DFT results

Compound, Space group, Functional, Volume [Å³ per atom]
Bi4 Ca2 Pa1 Sc1, "P2/m, No. 10", r²SCAN+rVV10, 31.4
Sc4Ni2PdCu, R-3m, DFT-r2SCAN, 16.5
BaTh2S5, P21/c, r²SCAN+rVV10, 24.9
Ca2 Na3 Se6 Ta1, "C2/m, No. 12", r²SCAN+rVV10, 24.2
Cu1 Ge3 Sr3, "C2/m, No. 12", DFT-r2SCAN, 26.4
Al1 Fe2 Zr6, "Immm, No. 71", DFT-r2SCAN, 20.1
Cd1 Cu2 F9 Tl3, "C2, No. 5", r²SCAN+U, 15.0
Ga3PSe3, Pmn21, DFT-r2SCAN, 23.7
Sb1 Se4 Sn1, "C2/m, No. 12", r²SCAN+rVV10, 26.4
Bi1 In4 Pd15, "P4/mmm, No. 123", DFT-r2SCAN, 16.2
Ti2ON2, P1, DFT-r2SCAN, 10.5
Sr3YMg4, P4/mmm, DFT-r2SCAN, 34.3